Simulation summary

DSH gives NaCuCdS2 (space group P3m1) (at 1.5 GPa) a calculated band gap of 1.99 eV.
GFN1-xTB (tight binding) predicts that Ti2S3 (space group R-3) (+1.5% uniaxial strain along [11-20]) (remark: doubtful: it relaxed to a cell whose proportions differ from the given one's by over 8%) has a density of states within about 0.2 eV of the Fermi level of 3.940 states/eV per atom, an energy relative to the unstrained cell of 1.066 meV/atom and a uniaxial stress, positive in tension of 1.334 GPa.
MACE-MPA-0 (machine-learned potential) gives UFe2P2 (space group P4/nmm) (remark: without LO-TO splitting) a top optical phonon of 363 cm⁻¹.
SevenNet-l3i5 (machine-learned potential) gives MnCo15 (space group Pm-3m) a lowest optical phonon at the zone centre (negative if imaginary) of -69.66 cm⁻¹.
HSE06 hybrid DFT predicts that IrSn (space group R-3m) (remark: doubtful: it includes the strain energy of another functional's geometry) has an energy of formation of -0.03 eV per atom.
DFT (PBEsol) predicts that AgCuAu3Sn3 (space group P3m1) (+3% biaxial strain in the (10-10) plane) (remark: doubtful) has an energy relative to the unstrained cell of 6.691 meV/atom.
PET-OMat-S (machine-learned potential) predicts that cubic double perovskite Sr2AlNbO6 (+1.5% biaxial strain in the (001) plane) has an energy relative to the unstrained cell of 4.933 meV/atom and a mean in-plane stress, positive in tension of 4.199 GPa.
r2SCAN meta-GGA gives Sr2CoGe (space group R3m) (+2% uniaxial strain along [0001], other dimensions held) (remark: doubtful) a mean Fermi velocity of 2.996 10⁵ m/s.